DFT results

At the r²SCAN level, a Ga atom (neighbours O at 1.84, 1.85 and 1.93 Å; nearest metal Zn at 2.99 Å; 1.85 Å from the defect) with the most spin in its sphere at an O vacancy (charge +1; the missing O was bonded to 2 Ga and 2 Zn; nearest metals Ga at 1.8 Å, Zn at 1.9 Å, Ga at 2.4 Å, Zn at 2.4 Å and Ga at 3.5 Å) in amorphous mixed oxide of indium, gallium and zinc in the atomic proportions 1:3:6 (remark: a learned potential made the glass; this form is never the stable one in HSE06) shows a s-channel spin population in the atom's projector augmented-wave sphere of 0.128 electrons, a spin-up minus spin-down p occupancy of the atom's PAW sphere of 0.114 electrons and a d spin density integrated over the atom's PAW sphere of 0.004 electrons. According to r²SCAN, an H atom (neighbours Zn at 1.82 Å (which has 4 O), Zn at 1.84 Å (4 O); nearest O at 2.49 and 2.49 Å) with the most spin in its sphere at interstitial H (charge 0; as H on metal; nearest metals Zn at 1.8 Å, Zn at 1.8 Å, Zn at 2.7 Å, Zn at 2.9 Å and Zn at 2.9 Å) in amorphous GaZnO_x (Ga/Zn = 1/5) (remark: a learned potential made the glass; this form is never the stable one in HSE06) has a s-channel spin population in the atom's projector augmented-wave sphere of 0.174 electrons. At the LAK on r2SCAN geometries level, an O atom (neighbours Zn at 1.90 Å (which has 3 O), In at 2.19 Å (5 O), Zn at 2.22 Å (5 O), In at 2.25 Å (6 O); 3.28 Å from the defect) at an O vacancy (charge +1; the missing O was bonded to 2 In, 1 Ga and 1 Zn; nearest metals Zn at 1.8 Å, In at 2.0 Å, Ga at 2.1 Å, In at 3.1 Å and Ga at 3.6 Å) in InGaZnO₄ quenched into the amorphous state at 3 K ps⁻¹ (remark: a learned potential made the glass; it may ionize in a larger cell; this form is never the stable one in HSE06) shows a s-channel spin population in the atom's projector augmented-wave sphere of 0.004 electrons and a spin-up minus spin-down p occupancy of the atom's PAW sphere of 0.041 electrons. According to LAK on r2SCAN geometries, a Ga atom (neighbours O at 1.80, 1.81, 1.85 and 1.85 Å; nearest metal Ga at 3.02 Å; 4.53 Å from the defect) at an O vacancy (charge +1; the missing O was bonded to 3 Ga; nearest metals Ga at 1.7 Å, Ga at 1.9 Å, Ga at 2.4 Å, Ga at 3.3 Å and Ga at 3.6 Å) in amorphous Ga₂O₃ (remark: a learned potential made the glass; this form is never the stable one in HSE06) has a s-channel spin population in the atom's projector augmented-wave sphere of 0.004 electrons, a spin-up minus spin-down p occupancy of the atom's PAW sphere of 0.004 electrons and a d spin density integrated over the atom's PAW sphere of 0.001 electrons. At the LAK on r2SCAN geometries level, a Ga atom (neighbours O at 1.87, 1.88, 1.88, 1.93 and 2.11 Å; nearest metal Ga at 3.12 Å; 5.09 Å from the defect) at an O vacancy holding one H (charge 0; as H on metal; the missing O was bonded to 3 In and 1 Ga; nearest metals In at 1.6 Å, Ga at 2.2 Å, In at 2.3 Å, In at 3.3 Å and Ga at 3.6 Å) in amorphous InGaO_x (In/Ga = 1/1) (remark: a learned potential made the glass; this form is never the stable one in HSE06) shows a s-channel spin population in the atom's projector augmented-wave sphere of 0.001 electrons, a spin-up minus spin-down p occupancy of the atom's PAW sphere of 0.002 electrons and a d spin density integrated over the atom's PAW sphere of 0.001 electrons. At the r²SCAN level, an H atom (neighbours Zn at 1.80 Å (which has 3 O), Zn at 1.83 Å (4 O); nearest O at 2.32 and 2.42 Å) with the most spin in its sphere at interstitial H (charge 0; as H on metal; nearest metals Zn at 1.8 Å, Zn at 1.8 Å, Ga at 2.5 Å, Zn at 2.9 Å and Zn at 3.0 Å) in amorphous mixed oxide of indium, gallium and zinc in the atomic proportions 1:1:2 (remark: a learned potential made the glass; the structure isn't a minimum in HSE06; this form is never the stable one in HSE06) shows a s-channel spin population in the atom's projector augmented-wave sphere of 0.200 electrons. According to HSE06 on r2SCAN geometries, an O atom (neighbours In at 2.12 Å (which has 5 O), In at 2.21 Å (5 O), In at 2.34 Å (5 O), In at 2.36 Å (6 O); 3.26 Å from the defect) at an O vacancy (charge +1; the missing O was bonded to 1 In and 2 Ga; nearest metals Ga at 1.7 Å, In at 2.1 Å, Ga at 2.4 Å, Ga at 2.7 Å and Ga at 3.5 Å) in amorphous InGaO_x (In/Ga = 3/1) (remark: a learned potential made the glass; this form is never the stable one in HSE06) has a s-channel spin population in the atom's projector augmented-wave sphere of 0.005 electrons and a spin-up minus spin-down p occupancy of the atom's PAW sphere of 0.048 electrons. According to LAK on r2SCAN geometries, an O atom (neighbours Ga at 1.84 Å (which has 4 O), Ga at 1.89 Å (3 O), In at 2.13 Å (6 O); 3.03 Å from the defect) at an O vacancy (charge +1; the missing O was bonded to 1 In and 2 Ga; nearest metals Ga at 1.8 Å, Ga at 2.0 Å, In at 3.1 Å, Ga at 3.2 Å and Zn at 3.3 Å) in amorphous In-Ga-Zn oxide (In:Ga:Zn = 1:4:1) (remark: a learned potential made the glass; this form is never the stable one in HSE06) has a s-channel spin population in the atom's projector augmented-wave sphere of 0.007 electrons and a spin-up minus spin-down p occupancy of the atom's PAW sphere of 0.064 electrons. According to LAK on r2SCAN geometries, an O atom (neighbours In at 2.16 Å (which has 6 O), In at 2.17 Å (5 O), In at 2.30 Å (5 O), In at 2.34 Å (6 O); 3.08 Å from the defect) at an O vacancy (charge +1; the missing O was bonded to 1 In and 2 Zn; nearest metals Zn at 1.8 Å, In at 2.0 Å, Zn at 2.3 Å, In at 3.1 Å and In at 3.6 Å) in amorphous InZnO_x (In/Zn = 5/1) (remark: a learned potential made the glass; it may ionize in a larger cell; this form is never the stable one in HSE06) has a s-channel spin population in the atom's projector augmented-wave sphere of 0.006 electrons and a spin-up minus spin-down p occupancy of the atom's PAW sphere of 0.042 electrons. At the HSE06 on r2SCAN geometries level, a Zn atom (neighbours O at 1.98, 1.99, 2.02 and 2.09 Å; nearest metal Ga at 2.98 Å; 4.38 Å from the defect) at an O vacancy (charge +1; the missing O was bonded to 4 Zn; nearest metals Zn at 1.9 Å, Zn at 1.9 Å, Zn at 2.1 Å, Zn at 2.8 Å and Ga at 3.3 Å) in amorphous GaZnO_x (Ga/Zn = 1/1) (remark: a learned potential made the glass; this form is never the stable one in HSE06) shows a s-channel spin population in the atom's projector augmented-wave sphere of 0.003 electrons, a spin-up minus spin-down p occupancy of the atom's PAW sphere of 0.001 electrons and a d spin density integrated over the atom's PAW sphere of 0.001 electrons. At the HSE06 on r2SCAN geometries level, an H atom (neighbours Ga at 1.58 Å (which has 2 O); nearest O at 2.60 and 2.69 Å) at an O vacancy holding one H (charge 0; as H on metal; the missing O was bonded to 3 Ga; nearest metals Ga at 1.8 Å, Ga at 2.1 Å, Ga at 2.3 Å, Ga at 3.2 Å and Ga at 3.3 Å) in amorphous In-Ga oxide (In:Ga = 1:5) (remark: a learned potential made the glass; it may ionize in a larger cell; this form is never the stable one in HSE06) shows a s-channel spin population in the atom's projector augmented-wave sphere of 0.019 electrons. According to r²SCAN, a Ga atom (neighbours O at 1.82, 1.84, 1.87 and 1.88 Å; nearest metal Ga at 3.08 Å; 4.63 Å from the defect) at an O vacancy (charge +1; the missing O was bonded to 3 Ga; nearest metals Ga at 1.8 Å, Ga at 2.1 Å, Ga at 2.6 Å, Ga at 3.1 Å and Ga at 3.1 Å) in amorphous Ga-Zn oxide (Ga:Zn = 5:1) (remark: a learned potential made the glass; this form is never the stable one in HSE06) has a s-channel spin population in the atom's projector augmented-wave sphere of 0.005 electrons, a spin-up minus spin-down p occupancy of the atom's PAW sphere of 0.003 electrons and a d spin density integrated over the atom's PAW sphere of 0.000 electrons. According to LAK on r2SCAN geometries, an In atom (neighbours O at 2.10, 2.14, 2.20, 2.21 and 2.32 Å; nearest metal In at 3.25 Å; 4.85 Å from the defect) at an O vacancy (charge +1; the missing O was bonded to 4 In; nearest metals In at 1.9 Å, In at 2.2 Å, In at 2.2 Å, In at 2.7 Å and In at 4.0 Å) in amorphous In2O3 (remark: a learned potential made the glass; it may ionize in a larger cell; this form is never the stable one in HSE06) has a s-channel spin population in the atom's projector augmented-wave sphere of 0.003 electrons, a spin-up minus spin-down p occupancy of the atom's PAW sphere of 0.001 electrons and a d spin density integrated over the atom's PAW sphere of 0.001 electrons. At the r²SCAN level, a Zn atom (neighbours O at 1.90, 1.92 and 1.94 Å; nearest metal Ga at 2.69 Å; 5.12 Å from the defect) at an O vacancy holding one H (charge 0; as H on metal; the missing O was bonded to 3 In and 1 Ga; nearest metals In at 2.2 Å, Ga at 2.5 Å, In at 2.7 Å, In at 2.9 Å and Zn at 3.4 Å) in amorphous In-Ga-Zn oxide (In:Ga:Zn = 5:1:6) (remark: a learned potential made the glass; it may ionize in a larger cell; this form is never the stable one in HSE06) shows a s-channel spin population in the atom's projector augmented-wave sphere of 0.031 electrons, a spin-up minus spin-down p occupancy of the atom's PAW sphere of 0.048 electrons and a d spin density integrated over the atom's PAW sphere of 0.019 electrons. At the r²SCAN level, an In atom (neighbours O at 2.03, 2.12, 2.15, 2.16 and 2.47 Å; nearest metal Ga at 3.10 Å; 2.49 Å from the defect) at an O vacancy (charge +1; the missing O was bonded to 3 In and 1 Zn; nearest metals In at 1.4 Å, In at 2.5 Å, In at 2.6 Å, Zn at 2.6 Å and Zn at 3.6 Å) in amorphous mixed oxide of indium, gallium and zinc in the atomic proportions 2:1:1 (remark: a learned potential made the glass; it may ionize in a larger cell; this form is never the stable one in HSE06) shows a s-channel spin population in the atom's projector augmented-wave sphere of 0.014 electrons, a spin-up minus spin-down p occupancy of the atom's PAW sphere of 0.004 electrons and a d spin density integrated over the atom's PAW sphere of 0.002 electrons. According to LAK on r2SCAN geometries, an O atom (neighbours Zn at 1.99 Å (which has 5 O), In at 2.07 Å (5 O), In at 2.10 Å (6 O); 3.23 Å from the defect) at an O vacancy (charge +1; the missing O was bonded to 1 In and 2 Ga; nearest metals Ga at 1.7 Å, In at 2.0 Å, Ga at 2.4 Å, Zn at 2.7 Å and Ga at 3.6 Å) in amorphous mixed oxide of indium, gallium and zinc in the atomic proportions 1:2:1 (remark: a learned potential made the glass; this form is never the stable one in HSE06) has a s-channel spin population in the atom's projector augmented-wave sphere of 0.003 electrons and a spin-up minus spin-down p occupancy of the atom's PAW sphere of 0.044 electrons.